Calculations on gaseous ReF3 (name: rhenium trifluoride) with r2SCAN-D4//ωB97X-D3(BJ) yield a quintet-state electronic energy with respect to the triplet state of 0.20 eV. Calculations on gaseous Mo(MeCp)(CO)⁻ (triplet, anion of: carbonyl(methylcyclopentadienyl)molybdenum) with r2SCAN-D4//ωB97X-D3(BJ) (remark: a ground state's spin is unsure) yield a quintet-state electronic energy with respect to the triplet state of 0.01 eV. Calculations on gaseous Co(OAc)2⁺ (triplet, cation of: bis(acetato)cobalt) with r2SCAN-D4//ωB97X-D3(BJ) yield a quintet-state electronic energy with respect to the triplet state of 0.63 eV. Calculations on gaseous RhClBr⁺ (triplet, cation of: bromochlororhodium) with PBE0-D3(BJ)//ωB97X-D3(BJ) (remark: a ground state's spin is unsure) yield a quintet-state electronic energy with respect to the triplet state of -0.08 eV. Calculations on gaseous RuHF2⁺ (triplet, cation of: difluorohydridoruthenium) with r2SCAN-D4//ωB97X-D3(BJ) yield a quintet-state electronic energy with respect to the triplet state of 0.04 eV. With B2GP-PLYP-D3(BJ)//ωB97X-D3(BJ), we obtain for gaseous RuEt⁻ (triplet, anion of: ethylruthenium) a quintet-state electronic energy with respect to the triplet state of 0.28 eV. With ωB97M-V//ωB97X-D3(BJ), we obtain for gaseous ReOBr (name: bromooxorhenium) a quintet-state electronic energy with respect to the triplet state of 0.37 eV. With r2SCAN-D4//ωB97X-D3(BJ), we obtain for gaseous Mn(EtCp)2⁺ (triplet, cation of: bis(ethylcyclopentadienyl)manganese) a quintet-state electronic energy with respect to the triplet state of 0.66 eV. With r2SCAN-D4//ωB97X-D3(BJ), we obtain for gaseous MnCp2⁺ (triplet, cation of: bis(cyclopentadienyl)manganese) a quintet-state electronic energy with respect to the triplet state of 0.62 eV. Calculations on gaseous MoH(CO)2⁺ (triplet, cation of: dicarbonylhydridomolybdenum) with PBE0-D3(BJ)//ωB97X-D3(BJ) (remark: a ground state's spin is unsure) yield a quintet-state electronic energy with respect to the triplet state of 0.19 eV. With PBE0-D3(BJ)//ωB97X-D3(BJ), we obtain for gaseous RuF2(NH2)⁺ (triplet, cation of: amidodifluororuthenium) a quintet-state electronic energy with respect to the triplet state of 0.19 eV. Calculations on gaseous WFCl (name: chlorofluorotungsten) with B2GP-PLYP-D3(BJ)//ωB97X-D3(BJ) (remark: a ground state's spin is unsure) yield a quintet-state electronic energy with respect to the triplet state of 0.04 eV. With B2GP-PLYP-D3(BJ)//ωB97X-D3(BJ), we obtain for gaseous TaI2⁻ (triplet, anion of: tantalum diiodide) (remark: a ground state's spin is unsure) a quintet-state electronic energy with respect to the triplet state of 0.29 eV. With r2SCAN-D4//ωB97X-D3(BJ), we obtain for gaseous MoO(Me-amd)⁻ (triplet, anion of: (N,N'-dimethylacetamidinato)oxomolybdenum) (remark: a ground state's spin is unsure) a quintet-state electronic energy with respect to the triplet state of 0.06 eV. With ωB97M-V//ωB97X-D3(BJ), we obtain for gaseous Mo(NtBu)Me⁻ (triplet, anion of: (tert-butylimido)(methyl)molybdenum) a quintet-state electronic energy with respect to the triplet state of 0.44 eV.